Computed values

We ran r2SCAN+rVV10 on Sb3O4F (Cc) and found that its antimony 5s occupation number per atom is 1.5, its antimony 5s band centre (filled states only, valence band top at zero) is -6.04 eV, its antimony 5p occupation number per atom is 1.5, its antimony 5p band centre (filled states only, valence band top at zero) is -3.73 eV, its oxygen 2p occupation number per atom is 5.0 and its oxygen 2p band centre (filled states only, valence band top at zero) is -3.35 eV.

When La<sub>2</sub>Ga<sub>2</sub>Al<sub>5</sub> (P4/mmm, No. 123) is calculated with r²SCAN, the gallium 4p occupation number per atom is 2.2, the normalized first moment of the occupied Ga 4p projected density of states about E<sub>F</sub> is -3.23 eV, the aluminum 3p occupation number per atom is 1.9 and the normalized first moment of the occupied Al 3p projected density of states about E<sub>F</sub> is -3.10 eV.

We ran r²SCAN on Sc<sub>5</sub>Pt<sub>2</sub>As (I4/mcm, No. 140) and found that its scandium 3d occupation number per atom is 1.8, its normalized first moment of the occupied Sc 3d projected density of states about E<sub>F</sub> is -2.01 eV, its platinum 5d occupation number per atom is 9.0, its normalized first moment of the occupied Pt 5d projected density of states about E<sub>F</sub> is -4.00 eV, its arsenic 4s occupation number per atom is 1.6 and its normalized first moment of the occupied As 4s projected density of states about E<sub>F</sub> is -11.41 eV.

We ran r²SCAN on BaMgAuAl<sub>2</sub> (Imm2, No. 44) and found that its barium 5p occupation number per atom is 6.0, its normalized first moment of the occupied Ba 5p projected density of states about E<sub>F</sub> is -13.46 eV, its gold 5d occupation number per atom is 9.7, its normalized first moment of the occupied Au 5d projected density of states about E<sub>F</sub> is -4.96 eV, its aluminum 3p occupation number per atom is 2.8 and its normalized first moment of the occupied Al 3p projected density of states about E<sub>F</sub> is -2.23 eV.

We ran r²SCAN on Y<sub>2</sub>IrPt<sub>3</sub>Ge<sub>4</sub> (P-4m2, No. 115) and found that its yttrium 4d occupation number per atom is 2.0, its normalized first moment of the occupied Y 4d projected density of states about E<sub>F</sub> is -2.88 eV, its iridium 5d occupation number per atom is 8.1, its normalized first moment of the occupied Ir 5d projected density of states about E<sub>F</sub> is -3.31 eV, its platinum 5d occupation number per atom is 8.9 and its normalized first moment of the occupied Pt 5d projected density of states about E<sub>F</sub> is -4.29 eV.

When NbAu<sub>3</sub> (P4/mmm, No. 123) is calculated with r²SCAN, the niobium 4d occupation number per atom is 4.3, the normalized first moment of the occupied Nb 4d projected density of states about E<sub>F</sub> is -2.47 eV, the gold 5d occupation number per atom is 9.7 and the normalized first moment of the occupied Au 5d projected density of states about E<sub>F</sub> is -4.72 eV.

When Ba<sub>5</sub>Ga<sub>2</sub>Sn<sub>5</sub> (C2/m, No. 12) is calculated with r²SCAN, the barium 5p occupation number per atom is 6.0, the normalized first moment of the occupied Ba 5p projected density of states about E<sub>F</sub> is -13.95 eV, the gallium 4s occupation number per atom is 1.2, the normalized first moment of the occupied Ga 4s projected density of states about E<sub>F</sub> is -6.52 eV, the gallium 4p occupation number per atom is 2.5 and the normalized first moment of the occupied Ga 4p projected density of states about E<sub>F</sub> is -2.72 eV.

When Ba2YReO6 (Fm-3m) is calculated with r²SCAN, the oxygen 2p occupation number per atom is 5.0 and the normalized first moment of the occupied O 2p projected density of states about E<sub>F</sub> is -4.40 eV.